Q: What does r2SCAN+rVV10 give for ZrCl4 adsorbed on Si(111), with one CH3 on each top Si atom (coverage 0.87 per nm², intact)?
A: The shortest non-bonded adsorbate Zr to surface C distance is 3.78 Å and the largest change in zirconium-chlorine bond length on adsorption is 0.005 Å.